{"formula": "CaEuTi2N4", "sg": "Pmm2", "xc": "r2SCAN+U", "mean field temperature [K]": 36, "Curie Weiss temperature [K]": 36, "magnon bandwidth [meV]": 5.0, "spin wave stiffness [meV Å²]": 9.3, "exchange stiffness [pJ/m]": 0.24}
{"formula": "barium manganese hafnium oxide (Ba4Mn3HfO12)", "sg": "R-3m", "xc": "DFT-r2SCAN", "mean field temperature [K]": 172, "Curie Weiss temperature [K]": -199}
{"formula": "lanthanum manganese gallium sulfide (La3MnGaS7)", "sg": "P6_3", "xc": "DFT-r2SCAN", "mean field temperature [K]": 358, "magnon bandwidth [meV]": 37}
{"formula": "intermetallic Ti2Co3Ga2", "sg": "R-3m", "xc": "DFT-r2SCAN", "mean field temperature [K]": 151, "Curie Weiss temperature [K]": -18, "magnon bandwidth [meV]": 287, "fastest magnon speed [km/s]": 66, "slowest magnon speed [km/s]": 53}
{"formula": "barium gadolinium manganese oxide (Ba4GdMn3O12)", "sg": "R-3m", "xc": "DFT-r2SCAN", "mean field temperature [K]": 92, "Curie Weiss temperature [K]": 24, "spin wave stiffness [meV Å²]": 39, "exchange stiffness [pJ/m]": 0.50}
{"formula": "indium ruthenium oxide (InRuO4)", "sg": "P2_1/c", "xc": "DFT-r2SCAN", "mean field temperature [K]": 305, "Curie Weiss temperature [K]": -346, "magnon bandwidth [meV]": 68, "fastest magnon speed [km/s]": 29}
{"formula": "La3MnAlSe7", "sg": "P63", "xc": "DFT-r2SCAN", "mean field temperature [K]": 293, "magnon bandwidth [meV]": 30, "fastest magnon speed [km/s]": 15}
{"formula": "barium strontium iron oxide (BaSrFeO4)", "sg": "Cmcm", "xc": "DFT-r2SCAN", "mean field temperature [K]": 748, "Curie Weiss temperature [K]": 746}
{"formula": "BaYB2O6", "sg": "R-3", "xc": "DFT-r2SCAN", "mean field temperature [K]": 141, "Curie Weiss temperature [K]": 141, "magnon bandwidth [meV]": 636, "spin wave stiffness [meV Å²]": 406, "exchange stiffness [pJ/m]": 1.1}
{"formula": "intermetallic Sc5Ga2Sn", "sg": "I4/mcm", "xc": "DFT-r2SCAN", "mean field temperature [K]": 33}
{"formula": "silver nickel selenide (AgNiSe2)", "sg": "R-3m", "xc": "DFT-r2SCAN", "mean field temperature [K]": 243, "Curie Weiss temperature [K]": 243, "magnon bandwidth [meV]": 244}
{"formula": "iron titanium sulfide (FeTi4S8)", "sg": "C2/m", "xc": "DFT-r2SCAN", "mean field temperature [K]": 178, "Curie Weiss temperature [K]": 178}
{"formula": "FeTaO4", "sg": "Pbcn", "xc": "DFT-r2SCAN", "mean field temperature [K]": 399, "Curie Weiss temperature [K]": -427, "magnon bandwidth [meV]": 44, "fastest magnon speed [km/s]": 19, "slowest magnon speed [km/s]": 2.7, "measured": "FeTaO4 (P42/mnm): Curie-Weiss temperature = -456 K"}
{"formula": "silver copper ruthenium oxide (AgCuRuO4)", "sg": "Imma", "xc": "DFT-r2SCAN", "mean field temperature [K]": 370, "Curie Weiss temperature [K]": -81}
{"formula": "lanthanum rhenium oxide (La5Re2O12)", "sg": "C2/m", "xc": "DFT-r2SCAN", "remark": "The state that began with all its spins parallel has moments of quite other sizes, and lies 25 meV per spin above this order in r2SCAN, which is far less than in the model. So its spins don't follow the model, and none of these values can be relied on", "mean field temperature [K]": 501, "Curie Weiss temperature [K]": -106}
{"formula": "calcium copper ruthenium oxide (Ca2CuRuO6)", "sg": "C2", "xc": "DFT-r2SCAN", "mean field temperature [K]": 237, "Curie Weiss temperature [K]": -187, "spin wave stiffness [meV Å²]": 814, "exchange stiffness [pJ/m]": 2.9}